Computed values

Within r2SCAN, Al2Mg2Sr (space group I4/mmm) is found to have a mean Bader charge (Sr) of 1.34 e, a mean Bader charge (Mg) of 1.30 e and a mean Bader charge (Al) of -1.98 e.

AgBF5 (space group P4/n) was studied in r2SCAN, where its mean Bader charge (Ag) equals 1.36 e, its mean Bader charge (B) equals 2.52 e and its mean Bader charge (F) equals -0.78 e.

Pt4Pd4Mo (space group I4/mmm) was studied in r2SCAN, where its mean Bader charge (Mo) equals 1.31 e, its mean Bader charge (Pd) equals -0.01 e and its mean Bader charge (Pt) equals -0.32 e.

Within r2SCAN, Ti6ZnAs2 (space group P-62m) is found to have a mean Bader charge (Ti) of 0.99 e, a mean Bader charge (Zn) of -2.01 e and a mean Bader charge (As) of -1.96 e.